With DFT (r2SCAN), we obtain for Ba4 Ir2 K1 Na1 O12 in P-1 a magnetic moment of 0.00 μB/atom.

Calculations on O6 Rb1 Ti2 Y1 in P4/mmm with DFT (PBEsol) yield a magnetic moment of 0.00 μB/atom.

Calculations on Hf4 O37 S1 Zr16 in P1 (compare: mixture) with DFT (LDA) yield a V_LDA of 11.91 A^3/atom and a LDA formation energy of -3.635 eV per atom.

Calculations on Ag1 Se2 Tm1 in Pnma with DFT (r2SCAN) yield a shear modulus of elasticity of 25 GPa and an elastic modulus of 66 GPa.

Calculations on In1 Li1 Mg3 O5 in Cmcm with HSEsol yield a cell volume per atom of 9.6 A^3/atom.

Calculations on In3 Pt5 in Cmmm with DFT (r2SCAN) yield a calculated E_gap of 0.00 eV.

Calculations on Co3NiCu8 in P-3m1 with DFT (r2SCAN) yield a mass density of 9.14 g/cm³, a cohesive energy of 4.09 eV per atom and a Fermi-level density of states of 0.42 per eV per atom.

With r2SCAN+rVV10, we obtain for Bi31 Gd1 O16 Se32 in P1 a shear modulus of elasticity of 22 GPa and an elastic modulus of 59 GPa.

Calculations on Al1 Be1 Cs1 Te3 in C2/c with r2SCAN+rVV10 yield a formation energy from the elements of -0.81 eV per atom.

With r2SCAN+U, we obtain for Al1 Ni1 O7 Y3 in P6_3 a bulk modulus of 110 GPa.

With hybrid DFT (HSE06), we obtain for CdSc2Te4 in Fd-3m a calculated lowest direct bandgap of 0.52 eV.

Calculations on C7 Sc6 Ta2 in C2/m with DFT (r2SCAN) yield a bulk modulus of 176 GPa.

With DFT (r2SCAN), we obtain for Br10 C2 Ca1 Li1 Pr5 in Cm (remark: 4f moments left out) a magnetic moment of 0.00 μB/atom.

With r2SCAN+rVV10, we obtain for B2 O6 Pd1 Zn1 in R-3 a mass density of 5.29 g/cm³, an E_hull (compound itself excluded from the hull) of 19 meV atom⁻¹ and a cohesive energy of 5.39 eV per atom.

Calculations on the (001) face of Ag1 Au2 Nb1 Te4 in P-42m with r2SCAN+rVV10 yield an E_surf of 0.43 J/m2.

Calculations on Br1 Ca2 F5 Th1 in R-3m with r2SCAN+rVV10 yield a cell volume per atom of 16.8 A^3/atom.

Calculations on Mg4CoV3P16O48 in P-1 with r2SCAN+U, without spin-orbit coupling, over all directions (remark: or more) yield an electron band mass of 50.00 m₀.

With DFT (r2SCAN), we obtain for Sr2CaB2N4 in R-3m a bulk modulus of 81 GPa.

With DFT (r2SCAN), we obtain for LaNi2Ga in Pmma a magnetic moment of 0.00 μB/atom.

Calculations on the (011) face of Ge2 In2 S5 in Pna2_1 with DFT (r2SCAN) yield an E_surf of 0.36 J/m2.

With r2SCAN+rVV10, we obtain for Ge2 Pd11 Te2 in Fd-3m a mass density of 11.06 g/cm³, an E_hull (compound itself excluded from the hull) of 8 meV atom⁻¹, a cohesive energy of 4.51 eV per atom and a Fermi-level density of states of 0.45 per eV per atom.

Calculations on Bi2 K1 in P2_1/m with r2SCAN+rVV10 yield an E_hull (compound itself excluded from the hull) of 76 meV atom⁻¹ and a Fermi-level density of states of 0.30 per eV per atom.

With DFT (r2SCAN), we obtain for ThAu2InAl in P4/nmm a magnetic moment of 0.00 μB/atom.

Calculations on a H interstitial (H_i) in layered lithium niobite with r2SCAN, against HSE06's band edges yield an EC − ED of 0.85 eV, an EA − EV of 1.93 eV and a deepest defect level measured from the nearest band edge of 0.85 eV.

With DFT (r2SCAN), we obtain for the (041) face of V1 W1 in Cmmm an E_surf of 3.50 J/m2.

Calculations on B4 C6 Sc5 Ta3 in P3m1 with DFT (r2SCAN) yield a bulk modulus of 220 GPa.

Calculations on Co2 La1 O8 Pr1 Sr1 Th1 in P4bm with hybrid DFT (HSE06) (remark: 4f levels left out) yield a calculated E_gap of 3.04 eV.

Calculations on Ge7 O16 Pb1 in P1 with DFT (r2SCAN) yield a mass density of 4.38 g/cm³, an E_hull (compound itself excluded from the hull) of 119 meV atom⁻¹ and a cohesive energy of 4.74 eV per atom.

With hybrid DFT (HSE06), we obtain for O3 Sb1 Sc1 in R3m a calculated E_gap of 4.72 eV.

With DFT (r2SCAN), we obtain for Ba1 Cl1 F1 Ga2 Ge2 Mg3 O10 in P2_1 a magnetic moment of 0.00 μB/atom.

Calculations on the (101) face of Ba1 Ca1 Fe2 O5 in P4/mmm with r2SCAN+U yield an ionisation energy of 3.80 eV.

With r2SCAN+rVV10, we obtain for the (100) face of F1 Ga1 H2 O2 in P2_12_12_1 (atoms: as cut, against: InP) an ionization potential (semilocal DFT) of 9.00 eV and an electron affinity (semilocal DFT) of 4.23 eV.